Sc5Ir4Ga (P4/mmm) by DFT (r2SCAN) => electrons per atom (filled shells, Ga 4p) 2.5, band centre from the Fermi level (filled shells, Ga 4p) -2.81 eV
AlBiPb$_{2}$S$_{5}$ (Cmc2$_{1}$) by DFT (r2SCAN) => electrons per atom (filled shells, Al 3p) 1.6, electrons per atom (filled shells, S 3p) 4.7, band centre from the valence band top (filled shells, S 3p) -2.25 eV
CuSeF (P2/m) by DFT (r2SCAN) => electrons per atom (filled shells, Cu 3d) 9.5, band centre from the Fermi level (filled shells, Cu 3d) -2.01 eV, electrons per atom (filled shells, Se 4p) 4.1, band centre from the Fermi level (filled shells, Se 4p) -3.82 eV, electrons per atom (filled shells, F 2p) 5.7, band centre from the Fermi level (filled shells, F 2p) -5.04 eV
NiTlNa$_{2}$O$_{4}$ (P2/m) by r2SCAN+U => electrons per atom (filled shells, Tl 6s) 0.8, band centre from the Fermi level (filled shells, Tl 6s) -5.56 eV, electrons per atom (filled shells, Tl 6p) 0.7, band centre from the Fermi level (filled shells, Tl 6p) -3.35 eV, electrons per atom (filled shells, Ni 3d) 8.1, band centre from the Fermi level (filled shells, Ni 3d) -3.37 eV
Sn$_{2}$AlSr (P2$_{1}$/m) by DFT (r2SCAN) => electrons per atom (filled shells, Al 3p) 2.3, band centre from the Fermi level (filled shells, Al 3p) -3.88 eV, electrons per atom (filled shells, Sn 5s) 1.5, band centre from the Fermi level (filled shells, Sn 5s) -7.59 eV, electrons per atom (filled shells, Sn 5p) 3.0, band centre from the Fermi level (filled shells, Sn 5p) -2.89 eV
In3Te (P63/mmc) by r2SCAN+rVV10 => electrons per atom (filled shells, In 5s) 1.5, band centre from the Fermi level (filled shells, In 5s) -4.35 eV, electrons per atom (filled shells, In 5p) 1.5, electrons per atom (filled shells, Te 5s) 1.8, band centre from the Fermi level (filled shells, Te 5s) -11.22 eV, electrons per atom (filled shells, Te 5p) 4.1
AlBa$_{2}$S$_{4}$ (P$\bar{1}$) by r2SCAN+rVV10 => electrons per atom (filled shells, Ba 5p) 6.0, band centre from the valence band top (filled shells, Ba 5p) -12.07 eV, electrons per atom (filled shells, Al 3p) 1.7, electrons per atom (filled shells, S 3p) 5.0, band centre from the valence band top (filled shells, S 3p) -2.00 eV
Au$_{5}$CuLa$_{6}$ (Immm) by DFT (r2SCAN) => electrons per atom (filled shells, Au 5d) 9.5, band centre from the Fermi level (filled shells, Au 5d) -4.89 eV
C$_{3}$H$_{14}$F$_{5}$N (P$\bar{1}$) by r2SCAN+rVV10 => electrons per atom (filled shells, C 2p) 3.2, band centre from the valence band top (filled shells, C 2p) -2.02 eV, electrons per atom (filled shells, H 1s) 0.6, band centre from the valence band top (filled shells, H 1s) -3.60 eV, electrons per atom (filled shells, N 2p) 3.8, band centre from the valence band top (filled shells, N 2p) -5.28 eV
PbNiMo2O8 (P-3m1) by r2SCAN+U => electrons per atom (filled shells, Mo 4d) 3.4, band centre from the valence band top (filled shells, Mo 4d) -3.85 eV, electrons per atom (filled shells, O 2p) 4.8, band centre from the valence band top (filled shells, O 2p) -2.32 eV
TaGaCaO$_{5}$ (C2/c) by DFT (r2SCAN) => electrons per atom (filled shells, O 2p) 5.0, band centre from the valence band top (filled shells, O 2p) -2.01 eV
BiNi$_{8}$Sc$_{3}$ (P3m1) by DFT (r2SCAN) => electrons per atom (filled shells, Sc 3d) 1.9, band centre from the Fermi level (filled shells, Sc 3d) -2.42 eV, electrons per atom (filled shells, Ni 3d) 8.9, band centre from the Fermi level (filled shells, Ni 3d) -2.01 eV, electrons per atom (filled shells, Bi 6s) 1.7, band centre from the Fermi level (filled shells, Bi 6s) -12.03 eV